DFT results

Formula	Symmetry	System	Functional	Result	expt.
NiSe	-	freestanding sheet	DFT-PBE	unit cell dimension a 3.890 Å; ⟨d_NN⟩ 2.339 Å; vertical distance between the top and bottom atoms 2.600 Å; min. Ni–1NN distance 2.339 Å; maximum first-shell bond length around nickel 2.339 Å	-
tetragonal HfO2	-	6 GPa	DFT (LDA)	unit cell dimension a 3.503 Å; c 5.017 Å; density 11.36 g/cm3; ⟨d_NN⟩ 2.050 Å; min. O–1NN distance 2.050 Å; maximum first-shell bond length around oxygen 2.508 Å	HfO2 (phase not stated) at ambient pressure: density 10.2 g/cm³
YLuO3	P6_3/mmc	ε_[0001] = -3.6%, uniaxial	DFT-PBEsol	unit cell dimension a 3.669 Å; c 12.16 Å; density 7.309 g/cm3; ⟨d_NN⟩ 2.160 Å; min. Lu–1NN distance 2.118 Å; maximum first-shell bond length around lutetium 2.130 Å	-
LaScO3	P3m1	12 GPa	DFT-PBEsol	unit cell dimension a 3.621 Å; c 5.515 Å; density 6.149 g/cm3; ⟨d_NN⟩ 2.149 Å; min. La–1NN distance 2.276 Å; maximum first-shell bond length around lanthanum 2.593 Å	LaScO3 (perovskite, Pnma) at ambient pressure: density 5.786 g/cm³ (from unit-cell volume)
WOSe	P-6m2	ε_[0001] = -3%, uniaxial	rev-vdW-DF2	unit cell dimension a 3.037 Å; c 11.49 Å; density 10.09 g/cm3; ⟨d_NN⟩ 2.313 Å; min. W–1NN distance 2.119 Å; maximum first-shell bond length around tungsten 2.506 Å	-
TiTa3Co8	P3m1	-1.5% uniaxial strain along [0001]	DFT (LDA)	unit cell dimension a 4.662 Å; c 7.458 Å; density 12.56 g/cm3; ⟨d_NN⟩ 2.429 Å; min. Co–1NN distance 2.300 Å; maximum first-shell bond length around cobalt 2.359 Å	-
MnFeNiO4	Imma	ε_[100] = -0.8%, uniaxial	DFT-PBEsol	unit cell dimension a 5.833 Å; unit-cell edge length b 5.778 Å; c 8.165 Å; density 5.635 g/cm3; ⟨d_NN⟩ 1.908 Å; min. Fe–1NN distance 1.874 Å	-
FeTaF6	P4_2/mcm	-	PBE+U	unit cell dimension a 4.902 Å; c 8.483 Å	-
ordered Al0.75Ga0.25N	P3m1	-	DFT-PBE	unit cell dimension a 3.150 Å; c 20.32 Å; density 3.931 g/cm3; ⟨d_NN⟩ 1.914 Å; min. N–1NN distance 1.909 Å; maximum first-shell bond length around nitrogen 1.988 Å	-
HgGeO3	R32	-2% biaxial strain in the (0001) plane	DFT-PBEsol	unit cell dimension a 5.394 Å; c 13.70 Å; density 9.276 g/cm3; ⟨d_NN⟩ 1.978 Å; min. Hg–1NN distance 2.174 Å; maximum first-shell bond length around mercury 2.174 Å	-
Nd2CuO4	I4/mmm	ε_[001] = -1.5%, uniaxial	DFT (LDA)	unit cell dimension a 3.865 Å; c 11.43 Å; density 8.092 g/cm3; ⟨d_NN⟩ 2.128 Å; min. Cu–1NN distance 1.933 Å; maximum first-shell bond length around copper 1.933 Å	unstrained Nd2CuO4 (T', I4/mmm): a = 3.934 Å (single crystal); unstrained Nd2CuO4 (tetragonal, I4/mmm): density 7.3 g/cm³
WReO6	P4/mmm	7.5 GPa	DFT-PBE	unit cell dimension a 3.776 Å; c 7.555 Å; density 7.184 g/cm3; ⟨d_NN⟩ 1.881 Å; min. W–1NN distance 1.888 Å; maximum first-shell bond length around tungsten 1.908 Å	-
Sc2Co7B3	P6/mmm	-	DFT-PBE	unit cell dimension a 4.893 Å; c 12.67 Å	-
Mg5In	P-62m	-1.5% uniaxial strain along [0001]	DFT-PBE	unit cell dimension a 5.582 Å; c 5.076 Å; density 2.865 g/cm3; ⟨d_NN⟩ 3.147 Å; min. In–1NN distance 3.148 Å; maximum first-shell bond length around indium 3.223 Å	-
Hf2NbMoC4	R3m	-	DFT-PBE	unit cell dimension a 3.215 Å; c 31.18 Å; density 10.60 g/cm3; ⟨d_NN⟩ 2.254 Å	-
bayerite H3AlO3	P21/c	-	PBE+D3(BJ)	unit cell dimension a 4.734 Å; unit-cell edge length b 8.659 Å; c 5.063 Å; density 2.572 g/cm3; ⟨d_NN⟩ 1.111 Å; conventional unit-cell parameter β 103.9 degrees	H3AlO3 (gibbsite, P21/c): density 2.35 g/cm³ (specific gravity)
ordered Ta0.5Nb0.5P	Imm2	ε_[010] = +1.5%, uniaxial	DFT-PBE	unit cell dimension a 3.315 Å; unit-cell edge length b 3.398 Å; c 11.38 Å; density 8.697 g/cm3; ⟨d_NN⟩ 2.540 Å; min. P–1NN distance 2.533 Å	-
ordered YSc1.5In0.5N3	Cm	under biaxial strain of -2.4% in the (001) plane	DFT-PBE	unit cell dimension a 14.11 Å; unit-cell edge length b 3.236 Å; c 6.709 Å; density 5.691 g/cm3; ⟨d_NN⟩ 2.254 Å; min. Sc–1NN distance 2.228 Å	-
SrRuO3	C2/m	+1% biaxial strain in the (100) plane	DFT-PBE	unit cell dimension a 9.688 Å; unit-cell edge length b 5.668 Å; c 7.986 Å; density 5.959 g/cm3; ⟨d_NN⟩ 2.145 Å; min. Ru–1NN distance 1.951 Å	unstrained SrRuO3 (orthorhombic, Pnma): density 6.484 g/cm³
Re2MoO9	Cmmm	9 GPa	DFT-PBEsol	unit cell dimension a 7.231 Å; unit-cell edge length b 12.55 Å; c 3.725 Å; density 6.015 g/cm3; ⟨d_NN⟩ 1.862 Å; mean distance between the rhenium site and the 6 closest atoms 1.864 Å	-
ordered Zr0.5Ti0.5O2	R-3m	-	DFT-PBEsol	unit cell dimension a 3.514 Å; c 16.79 Å; density 5.635 g/cm3; ⟨d_NN⟩ 2.087 Å; min. Zr–1NN distance 2.166 Å; maximum first-shell bond length around zirconium 2.185 Å	Zr0.5Ti0.5O2 (orthorhombic, Pbcn): density 5.06 g/cm³
Ba3Sn2	P4_32_12	ε_[001] = +1%, uniaxial	DFT-r2SCAN	unit cell dimension a 6.648 Å; c 18.24 Å; density 5.350 g/cm3; ⟨d_NN⟩ 3.336 Å; min. Ba–1NN distance 3.530 Å; maximum first-shell bond length around barium 4.660 Å	-
GeSb2SeTe3	-	sheet	DFT-PBEsol	unit cell dimension a 4.129 Å; ⟨d_NN⟩ 2.913 Å; vertical distance between the top and bottom atoms 10.63 Å	-
Pb4SSe2Te	C2/m	-	DFT-PBEsol	unit cell dimension a 14.41 Å; unit-cell edge length b 4.339 Å; c 7.497 Å; density 8.245 g/cm3; ⟨d_NN⟩ 3.031 Å; conventional unit-cell parameter β 99.86 degrees	-
rock-salt LiCl	Fm-3m	-	DFT-PBE	unit cell dimension a 5.150 Å; density 2.061 g/cm3; ⟨d_NN⟩ 2.575 Å; shortest Li nearest-neighbor distance 2.575 Å	a = 5.13 Å (cF8), density 2.07 g/cm³ (rock-salt)
ordered W0.6Mo0.4N	Cm	-	DFT-r2SCAN	unit cell dimension a 7.562 Å; unit-cell edge length b 2.858 Å; c 9.961 Å; density 13.30 g/cm3; ⟨d_NN⟩ 2.144 Å; conventional unit-cell parameter β 109.3 degrees	-
PdNi3Sn2Si2	Pm	under biaxial strain of -1.5% in the (001) plane	DFT-PBEsol	unit cell dimension a 5.192 Å; unit-cell edge length b 3.572 Å; c 6.429 Å; density 8.022 g/cm3; ⟨d_NN⟩ 2.354 Å; min. Si–1NN distance 2.247 Å	-
PbHgSSe	R3m	2 GPa	rev-vdW-DF2	unit cell dimension a 4.190 Å; c 24.16 Å; density 7.037 g/cm3; ⟨d_NN⟩ 2.663 Å; min. Hg–1NN distance 2.525 Å; maximum first-shell bond length around mercury 2.751 Å	-
ordered Mo0.25W0.75S0.5Se1.5	-	freestanding sheet	DFT-PBE	unit cell dimension a 6.577 Å; unit-cell edge length b 11.38 Å; ⟨d_NN⟩ 2.481 Å; vertical distance between the top and bottom atoms 3.409 Å; min. Se–1NN distance 2.541 Å; maximum first-shell bond length around selenium 2.559 Å	-
Si3CO8	C2/m	-	DFT-PBE	unit cell dimension a 8.757 Å; unit-cell edge length b 5.111 Å; c 4.294 Å; density 3.878 g/cm3; ⟨d_NN⟩ 1.651 Å; conventional unit-cell parameter β 92.30 degrees	-
Al2NP	P-6m2	-	rVV10	unit cell dimension a 3.657 Å; c 6.087 Å; density 2.330 g/cm3; ⟨d_NN⟩ 2.111 Å	-
RuCo3GeSi3	R3	-	DFT-PBE	unit cell dimension a 6.420 Å; c 8.024 Å; density 7.561 g/cm3; ⟨d_NN⟩ 2.347 Å; min. Ru–1NN distance 2.419 Å; maximum first-shell bond length around ruthenium 2.854 Å	-